First-principles data

| crystal | case | functional | remark | result |
|---|---|---|---|---|
| amorphous multicomponent oxide with In, Ga and Zn cations in a mole ratio of 1:2:1 | In atom (neighbours O at 2.06, 2.12, 2.18, 2.31 and 2.63 Å; H at 1.76 Å; nearest metal Ga at 3.12 Å; 1.76 Å from the defect) at an O vacancy holding two H (charge +2; as one H on metal and a hydroxyl; the missing O was bonded to 2 In, 1 Ga and 1 Zn; nearest metals Zn at 2.0 Å, Ga at 2.1 Å, In at 2.5 Å, In at 2.9 Å and Ga at 3.2 Å) | HSE06 ΔSCF on r²SCAN geometries | not checked against measurements; a learned potential made the glass; without the cell's charged background, about 0.2 eV higher per unit of positive charge | core-level In 3d binding-energy shift (relative to its element's mean in the defect-free film) 0.06 eV |
| amorphous In-Zn mixed oxide with a molar In-to-Zn ratio of 1:1 | In atom (neighbours O at 2.11, 2.15, 2.25 and 2.31 Å; H at 1.80 Å; nearest metal Zn at 3.06 Å; 1.8 Å from the defect) at an O vacancy holding one H (charge -1; as H on metal; the missing O was bonded to 2 In and 1 Zn; nearest metals In at 1.9 Å, Zn at 2.1 Å, In at 2.2 Å, In at 3.2 Å and Zn at 3.6 Å) | LAK ΔSCF on r²SCAN geometries | not checked against measurements; a learned potential made the glass; the structure isn't a minimum in HSE06; it may ionize in a larger cell; metals trap two of the electrons, and in HSE06 such forms are almost never as stable as charge +1; without the cell's charged background, about 0.2 eV higher per unit of positive charge | core-level In 3d binding-energy shift (relative to its element's mean in the defect-free film) 0.51 eV |
| amorphous multicomponent oxide with In, Ga and Zn cations in a mole ratio of 5:1:3 | In atom (with a share of the trapped electrons; neighbours O at 2.15, 2.16, 2.35 and 2.35 Å; nearest metal Zn at 2.96 Å; 1.63 Å from the defect) at an O vacancy holding one H (charge -1; as H on metal; the missing O was bonded to 1 Ga and 2 Zn; nearest metals In at 1.6 Å, In at 1.8 Å, Zn at 1.9 Å, Zn at 3.5 Å and In at 3.6 Å) | HSE06 ΔSCF on r²SCAN geometries | not checked against measurements; a learned potential made the glass; it may ionize in a larger cell; metals trap two of the electrons, and in HSE06 such forms are almost never as stable as charge +1; without the cell's charged background, about 0.2 eV higher per unit of positive charge | core-level In 3d binding-energy shift (relative to its element's mean in the defect-free film) -0.46 eV |
| amorphous InGaZnO₄ quenched at 270 K/ps | In atom (with a share of the trapped electrons; neighbours O at 2.10, 2.17, 2.20 and 2.34 Å; nearest metal In at 2.80 Å; 3.9 Å from the defect) at interstitial H (charge -1; as a hydroxyl; nearest metals Zn at 2.5 Å, In at 2.7 Å, Ga at 2.9 Å, In at 3.0 Å and In at 3.0 Å) | r²SCAN ΔSCF | not checked against measurements; a learned potential made the glass; it may ionize in a larger cell; metals trap two of the electrons, and in HSE06 such forms are almost never as stable as charge +1; without the cell's charged background, about 0.2 eV higher per unit of positive charge | core-level In 3d binding-energy shift (relative to its element's mean in the defect-free film) -0.54 eV |
| amorphous multicomponent oxide with In, Ga and Zn cations in a mole ratio of 2:1:3 | In atom (neighbours O at 2.10, 2.12, 2.14, 2.15 and 2.20 Å; nearest metal Zn at 3.04 Å), sample 2, generated by quenching, no defect introduced | HSE06 ΔSCF on r²SCAN geometries | not checked against measurements; a learned potential made the glass | core-level In 3d binding-energy shift (relative to its element's mean in the defect-free film) 0.30 eV |
| amorphous multicomponent oxide with In, Ga and Zn cations in a mole ratio of 10:1:1 | metal with a share of the trapped electrons at interstitial H (charge -1; with two electrons trapped on metals) | LAK ΔSCF on r²SCAN geometries | not checked against measurements; a learned potential made the glass; without the cell's charged background, about 0.2 eV higher per unit of positive charge; most sites may ionize in a larger cell; some sites aren't minima in HSE06; most sites include a lasting rearrangement of the glass; most sites are probably less stable than at charge +1 | core-level In 3d binding-energy shift (relative to its element's mean in the defect-free film, mean over 23 sites where that is In) -0.38 eV; core-level In 3d binding-energy shift (relative to its element's mean in the defect-free film, lowest of 23 sites where that is In) -1.01 eV; core-level In 3d binding-energy shift (relative to its element's mean in the defect-free film, highest of 23 sites where that is In) -0.08 eV; core-level In 3d binding-energy shift (relative to its element's mean in the defect-free film, mean over the 7 sites where it's bonded to 3 O) -0.47 eV; core-level In 3d binding-energy shift (relative to its element's mean in the defect-free film, mean over the 14 sites where it's bonded to 4 O) -0.31 eV |
| c-indium oxide | point defect C_O, charge +4, atom: In with 4 O at 2.06 to 2.18 Å and 1 C at 2.28 Å, 2.3 Å from the defect | HSE06 ΔSCF on r²SCAN geometries | such values missed their lab check, which had only other elements; metastable, as the same atoms form a lower defect | core-level In 3d binding-energy shift (relative to the same site in the perfect crystal) 1.82 eV; core-level In 3d binding-energy shift (relative to the mean over In's sites in the perfect crystal) 1.78 eV |
| a-SiO₂-coated a-InGaZnO₄ | In atom (bonded to 6 O at 2.11 to 2.26 Å; 2.5 Å from the defect's centre; 6.5 Å into the amorphous InGaZnO4 from the interface) at an O vacancy with added H (charge +3; 6.3 Å into the amorphous InGaZnO4 from the interface) in a stack | HSE06 ΔSCF | atoms' shifts narrowly missed their lab check; one small model of the interface; includes a wider rearrangement of the stack; atoms move off their sites; the passivant doesn't stay bonded at the defect | core-level In 3d binding-energy shift (relative to the mean line inside the amorphous InGaZnO4 without the defect) 0.92 eV |